Crystal & Space group & System & Theory & Result \\
\hline
Ni$_{2}$AuIn$_{3}$ & Cccm, orthorhombic & external pressure of 2.5 GPa & DFT-PBEsol & maximum first-shell bond length around gold 2.722 Å; ΔV/V -2.071 % \\
AuSbSSe & Amm2 & at 0.5 GPa & DFT-PBEsol & maximum first-shell bond length around gold 2.691 Å; ΔV/V -0.711 % \\
Au$_{2}$P$_{3}$ & C2/m, monoclinic & uniaxial [010] strain of +1.6% & DFT-PBEsol & maximum first-shell bond length around gold 2.352 Å; mean transverse strain ε$_{trans}$ -0.653 % \\
AuAg$_{3}$In$_{3}$Ga & Amm2, orthorhombic & - & DFT-PBE & maximum first-shell bond length around gold 3.253 Å \\
Au$_{4}$InSn & C2, monoclinic & (001) plane strained biaxially by +1.6% & DFT-PBEsol & maximum first-shell bond length around gold 3.429 Å; strain component in the direction normal to (001) -3.211 % \\
Au$_{3}$CuSn$_{4}$ & P2/m, monoclinic & uniaxial [001] strain of -3% & DFT-r2SCAN & maximum first-shell bond length around gold 2.958 Å; mean transverse strain ε$_{trans}$ 1.146 % \\
AgSb$_{2}$Au & Cmmm, orthorhombic & external pressure of 3 GPa & DFT (LDA) & maximum first-shell bond length around gold 3.161 Å; ΔV/V -3.308 % \\
K$_{4}$AgAuBi$_{2}$ & C2/m, monoclinic & (100) plane strained biaxially by +0.5% & DFT-r2SCAN & maximum first-shell bond length around gold 2.762 Å; strain component in the direction normal to (100) -0.390 % \\
ordered Au$_{2}$PbP$_{1.5}$Sb$_{0.5}$ & Cm, monoclinic & uniaxial [100] strain of -1% & DFT-PBEsol & maximum first-shell bond length around gold 2.899 Å; mean transverse strain ε$_{trans}$ 0.348 % \\
Na4Au2SbAs & Amm2 & -0.75% biaxial strain in the (100) plane & DFT-PBE & maximum first-shell bond length around gold 3.026 Å; strain component in the direction normal to (100) 0.643 % \\
AuCuSb & Pmm2 & - & DFT-PBEsol & maximum first-shell bond length around gold 2.944 Å \\
AuCuSn$_{8}$ & C222, orthorhombic & (001) plane strained biaxially by +1% & DFT-PBE & maximum first-shell bond length around gold 2.957 Å \\
PdAuSn$_{8}$ & C222, orthorhombic & uniaxial [010] strain of +1.6% & DFT-PBEsol & maximum first-shell bond length around gold 2.889 Å; mean transverse strain ε$_{trans}$ -0.532 % \\
AuPb$_{2}$Sn$_{2}$ & Ccc2, orthorhombic & (001) plane strained biaxially by -1% & DFT-r2SCAN & maximum first-shell bond length around gold 3.010 Å; strain component in the direction normal to (001) 1.151 % \\
Au$_{3}$Ag$_{2}$In$_{2}$Sn$_{2}$ & Imm2, orthorhombic & (100) plane strained biaxially by -2.25% & DFT-PBE & maximum first-shell bond length around gold 2.914 Å; strain component in the direction normal to (100) 3.060 % \\
CoAuGe$_{2}$ & Pmn2$_{1}$, orthorhombic & - & DFT-PBE & maximum first-shell bond length around gold 3.097 Å \\